Calculated properties

crystal & symmetry & theory & remark & electron band mass [m0] \\
\hline
tetragonal HO & No. 92 & LDA & doubtful & 2.24 \\